Simulation summary

HSE06 on r2SCAN geometries predicts that an O atom (bonded to 1 In and 2 Ga; 3.43 Å from the defect) at an O vacancy (charge +2; the missing O was bonded to 2 In and 1 Ga; nearest metals In at 2.6 Å, In at 2.6 Å, Zn at 2.8 Å, In at 2.9 Å and Ga at 3.1 Å) in amorphous InGaZnO4 generated with a cooling rate of 270 K/ps (remark: such values missed their lab check; a learned potential made the glass) has a quadrupole coupling C_Q of ¹⁷O of 4.76 MHz.